Calculated properties

We ran LAK on r2SCAN geometries on an O atom (bonded to 4 In; to 3 In without the defect; 3.69 Å from the defect) at an O vacancy (charge 0; the missing O was bonded to 3 In; nearest metals In at 1.8 Å, In at 2.3 Å, In at 2.3 Å, Ga at 3.6 Å and Zn at 3.6 Å) in InGaZnO4 in a low-density amorphous state at 5.53 g/cm³ (remark: such values missed their lab check; a learned potential made the glass) and found that its NQCC C_Q for ¹⁷O is 3.57 MHz.